Computed values

SiO$_{2}$(101) (α-cristobalite) terminated by 2.4 OH and 2.4 trimethylsilyloxy groups per nm², band of the umbrella of CH3 bonded to Si (3 modes per cell) at the reacting site before the step O-H* + HfCl4 → O-HfCl3* + HCl, computational cell 1.6 nm² in area | r2SCAN+rVV10 (remark: not checked against measurements; one of several forms of this termination) | infrared intensity per cell for polarization perpendicular to the surface: 1.7 km/mol
AlH2 adsorbed on Al-terminated NiAl(100) | rev-vdW-DF2 (remark: this method missed its lab check) | reaction energy for formation from Al(s) and H$_{2}$(g): -0.99 eV
amorphous InGaZnO4, reaction Ga-O + H2O → Ga-OH + H-O of one molecule with one Ga-O bond, at one 1.84 Å bond picked as typical, with the attacked Ga bonded to 4 O, and the leaving O to 2 Ga and 1 Zn at angles of 118° and 122° to the bond | r2SCAN on r2SCAN+rVV10 geometries (remark: the same calculation in r2SCAN+rVV10 missed its lab check on reaction energies; a learned potential made the glass; other bonds change too; the search is unsure in glasses with a metal; the attacked bond doesn't fully break; includes a lasting rearrangement of the glass) | Δ$_{r}$E relative to the infinitely separated molecule and glass, negative if exoergic: 0.89 eV
the reaction ZrCpCl3* + AlCl2* → ZrCpCl2* + AlCl3* on Al-terminated D023-ZrAl3(110) | harmonic transition-state theory on RPBE//rev-vdW-DF2 (remark: no saddle was found on the path) | log₁₀(k$_{1}$/s⁻¹), forward step, per site with θ = 1 for each adsorbed reactant, T = 200 °C: 10.1 | log₁₀(k$_{1}$/s⁻¹), forward step, per site with θ = 1 for each adsorbed reactant, T = 300 °C: 10.6 | log₁₀(k$_{1}$/s⁻¹), forward step, per site with θ = 1 for each adsorbed reactant, T = 400 °C: 11.0 | log10 of the backward rate constant in site⁻¹ s⁻¹ at 300 °C and unit coverages: 5.8
Cl adsorbed on clean GaN(10$\bar{1}$0), coverage 4.1 nm⁻², reaction 1/2 Cl2(g) → Cl(surface), periodic surface cell, 0.99 nm² in area | r2SCAN+rVV10 (remark: not checked against measurements) | mean ΔE$_{rxn}$ from zero up to this coverage: -1.61 eV | mean reaction energy between 2.0 nm⁻² and this coverage: -1.47 eV
the reaction Ir(hfac)(CO)2* → Ir(CF3C(O)CC(CF3)O)(CO)2* + H* on Ir(211) precovered with 2.2 Si per nm², 1.82 nm² cell, hfac: hexafluoroacetylacetonate | harmonic transition-state theory on r2SCAN+rVV10//rev-vdW-DF2 (remark: the same calculation in rev-vdW-DF2 missed its lab check on clean surfaces' barriers; may be too fast, as any rise to the separated fragments isn't counted) | log10 of the forward rate constant in s⁻¹ at 200 °C: 8.9 | log10 of the forward rate constant in s⁻¹ at 300 °C: 9.8 | log10 of the forward rate constant in s⁻¹ at 400 °C: 10.4 | log10 of the reactive sticking probability at 300 °C: 0.0
p(2×1)-O/Mo(110) (0.5 ML, threefold hollow), C atom (bonded to 3 H and C; C-C 1.51 Å) of intact adsorbed Hf(NEtMe)4, surface concentration Γ = 0.55 nm⁻² | PBEsol ΔSCF on r2SCAN+rVV10 geometries (remark: not checked against measurements; at best metastable, as a reacted form is lower) | core-level C 1s binding-energy shift (relative to C bonded to 3 H and C in gaseous Hf(NEtMe)4, after adding the adsorbate-free surface's work function): -0.79 eV
transition state of the gas-phase protolysis Cu(P(CH3)3)Cp + HI → Cu(P(CH3)3)I + CpH, along the singlet reaction coordinate | ωB97X-D3(BJ) | imaginary frequency magnitude: 62 1/cm | Hirshfeld fragment charge (first reactant): 0.05 e
SrTiO$_{3}$-based perovskite alloy with 2 Nd on the Sr sublattice and 2 Al on the Ti sublattice per 8 formula units, single stress-free SQS cell, Cm | r2SCAN+rVV10 (remark: not checked against measurements; 4f levels left out) | relative contribution of O orbitals to the VB edge: 0.97 | normalized projection of the CBM onto Ti atoms: 0.95
cubic Y2O3 [Ia-3], Ge on Y's site next to a vacancy of O, charge 0, spin 1/2, on the Y site with 6 O at a mean 2.28 Å, about C1 symmetry, nucleus: O with 4 Y at 2.21 to 2.35 Å, 3.86 Å from the atom with the most spin | HSE (remark: this charge is never the stable one; the sign means little, as η is near 1) | eQV_zz/h at the ¹⁷O nucleus: 0.79 MHz | η: 0.92
amorphous Ga-Zn oxide (Ga:Zn = 1:2), Ga atom (neighbours O at 1.83, 1.84, 2.00 and 2.18 Å; H at 1.63 Å; nearest metal Ga at 2.93 Å; 1.63 Å from the defect) at an O vacancy holding two H (charge 0; as two H on metals; the missing O was bonded to 2 Ga and 1 Zn; nearest metals Zn at 1.7 Å, Ga at 2.3 Å, Ga at 2.3 Å, Zn at 3.4 Å and Ga at 3.4 Å) | r2SCAN ΔSCF (remark: not checked against measurements; a learned potential made the glass) | Ga 2p XPS binding energy shift vs. the mean over Ga atoms in the defect-free film: 0.05 eV
the reaction CCHNH2* → CCHNH* + H* on Co/Si-terminated CoSi2(110) | optB88-vdW//rev-vdW-DF2 (remark: not checked against measurements) | ΔE$_{r}$ (each adsorbed species calculated separately): -0.14 eV
hydroxylated ZnO(10$\bar{1}$0) surface of wurtzite with 3.0 terminal OH, 3.0 bridging OH and 3.0 H$_{2}$O molecules per nm², Cl atom (in Cl5Si2; bonded to Si; one of 5 alike) of the adsorbed product of the step O-H* + Si2Cl6 → O-Si(SiCl3)Cl2* + HCl (SiCl3 = trichlorosilyl), surface concentration Γ = 0.75 nm⁻² | HSE06 ΔSCF on r2SCAN+rVV10 geometries (remark: its lab check passed, but had no case like this; the product may have lower forms) | E$_{B}$(Cl 2p3/2) (adsorbate-free surface E$_{vac}$ = 0, calibrated to one experimental line): 205.05 eV
[Bi(SO$_{4}$)(H$_{2}$O)$_{6}$]⁺(aq) = [Bi(SO$_{4}$)(OH)(H$_{2}$O)$_{5}$](aq) + H⁺(aq), ligand, in any protonation state: sulfate | DLPNO-CCSD(T)/CBS//B3LYP-D4 plus ωB97M-V/SMD solvation with no outer waters and a literature proton hydration energy (remark: the same calculation in ωB97M-V/SMD missed its lab check; the method's mean absolute error on like measurements is 4.4 log units) | −log₁₀ K$_{a}$ (T = 25 °C): 1.5
SnF$_{4}$(001) surface, ligand transfer F* + AlCl(CH3)2 → CH3* + AlFCl(CH3), which hands CH3 to a top Sn atom (originally bonded to 6 F), periodic surface cell, 1.65 nm² in area | rev-vdW-DF2//r2SCAN+rVV10 (remark: r2SCAN+rVV10 missed its lab check on barriers; a higher saddle may lie on the way; the barrier may be largely the molecule's release from another site) | E(TS) − E(adsorbed state): 0.59 eV | energy of the transition state relative to the isolated reactants: -0.12 eV | backward barrier from the adsorbed product state: 2.70 eV | overall activation energy with desorption included, taken as the largest climb from any state to a later one: 0.91 eV
reconstructed bare monoclinic HfO$_{2}$(001) with O then replaced by 2 F at 11.4 per nm², recoil ejection of HfF4 from the surface, outward normal kick, whole HfF$_{4}$ moiety with shared ligands, anchored by 2 Hf-O, 1 Hf-F and 4 F-Hf bonds, Hf 1.22 Å below the highest atom, 1.06 nm² cell, 0 K | r2SCAN molecular dynamics (remark: not checked against measurements; may be off, as the trajectory didn't conserve energy well; the threshold for a recoil of one of its atoms alone could be quite different) | recoil ejection threshold: 18.6 eV | threshold recoil energy divided by the unrelaxed removal energy: 1.39
bare monoclinic ZrO$_{2}$($\bar{1}$11), reaction GaMe3 → GaMe2* + Me* (dissociative adsorption), simulation box cross-sectional area: 1.33 nm2 | HSE06-D3(BJ)//r2SCAN+rVV10 (remark: not checked against measurements) | ΔE$_{ads}$ of the pre-reaction complex (negative when bound): -1.71 eV | E$_{rxn}$ of the product vs. separated reactants: -1.31 eV
second transition state in the aqueous oxidation of the Si-H bond of Si(OSiH3)(SiH3)2-H (a cluster model of silicon's native oxide) by peracetic acid with HF, 3 further explicit waters, etchant at 1 mol/L, its parts already together, multistep oxidation; at this point: H-O forms, Si-H breaks, O-O breaks and 3 H transfers | ωB97M-V/SMD//B3LYP-D4 | Wiberg index of the scissile Si–H bond to the leaving group: 0.62 | IAO atomic charge at the Si centre: 0.78 e | IAO charge q(H) of the leaving atom: -0.19 e
tantalum(IV) carbide [Fm$\bar{3}$m, No. 225], interstitial iron diffusion | r²SCAN | QTAIM charge of Fe in the ground-state configuration: 0.17 e | magnetic moment of Fe in the lowest-energy state: 0 Bohr magnetons | relaxation volume Ω$_{rel}$ of the lowest-energy state: 15.5 Å^3 | nearest iron-carbon separation in the lowest-energy state: 1.93 Å | nearest iron-tantalum separation in the lowest-energy state: 2.26 Å
clean TiN(100) slab, surface Ti atom (bonded to 5 N, and to F of the adsorbate; 0.1 Å above the adsorbate-free surface's top heavy atom) beside reacted CF (split into C (on N and Ti) and F (on Ti)), surface concentration Γ = 0.86 nm⁻² | r2SCAN ΔSCF on r2SCAN+rVV10 geometries (remark: its lab check passed, but had no case like this; other products may be lower) | Ti 2p3/2 BE shift from the substrate signal: 0.88 eV | initial-state part of BE(Ti 2p3/2) − BE(substrate Ti 2p3/2): 0.83 eV | final-state term of ΔE$_{B}$(Ti 2p3/2) relative to the substrate peak: 0.05 eV
lone Ni adatom on free-standing phosphorene-like (puckered) monolayer SnS | HSE (remark: the same atoms are lower as another defect; such sites, shapes and spins missed their lab check) | spin magnetic moment per supercell, charge state +2: 0.0 Bohr magnetons | minimum Ni–S distance for defect charge +2: 2.18 Å | out-of-plane height of Ni above the monolayer's outer atomic plane in the +2 charge state: 0.08 Å | Ni Bader charge, charge state +2: 0.28 e | spin magnetic moment per supercell, charge state +1: 1 Bohr magnetons | minimum Ni–S distance for defect charge +1: 2.23 Å
subsurface interstitial N under the Al/Ir-terminated IrAl(110) surface, the most weakly bound atom of an adsorbed layer of 5.9 N atoms/nm² (3 per cell), with the others left on the surface, most stable site up to 2.15 Å deep | rev-vdW-DF2 (remark: the layer reconstructs the surface, and other reconstructions may be lower) | height h of N above the top atoms of the bare surface: -0.93 Å | N–Al nearest-neighbour distance: 1.93 Å | N–Ir nearest-neighbour distance: 2.13 Å | distance from N to its nearest N neighbor in the adlayer: 2.76 Å | Bader charge on N: -1.43 e
amorphous In-Ga oxide (In:Ga = 1:2), O atom (bonded to 3 In and 1 Ga; 3.20 Å from the defect) at interstitial H (charge +1; as a hydroxyl; nearest metals In at 2.5 Å, In at 2.5 Å, In at 2.7 Å, Ga at 2.7 Å and Ga at 2.7 Å) | r²SCAN (remark: not checked against measurements; a learned potential made the glass; without the cell's charged background, about 0.2 eV higher per unit of positive charge; with the core hole its sign may differ) | O 1s binding energy shift in the initial-state approximation, relative to the O mean in the pristine film: -0.07 eV | initial-state O 1s core-level binding energy shift relative to the same atom in the defect-free structure: 0.15 eV
MgZnO2 [Pmc21], Ge on Zn's site, an ordered alloy | r²SCAN (remark: this charge state isn't settled) | QTAIM charge of the Ge atom with the defect in the +2 charge state: 2.44 e | QTAIM charge of the Ge atom with the defect in the 0 charge state: 1.28 e